Computed values

When monoclinic Ag3 In1 La2 in Cm, monoclinic is calculated with r2SCAN, the average of the 16 shortest interatomic distances from the La site is 3.563 angstrom.
When monoclinic Ge2 La1 Zn2 in C2/m, monoclinic is calculated with r2SCAN, the average of the 16 shortest interatomic distances from the La site is 3.382 angstrom.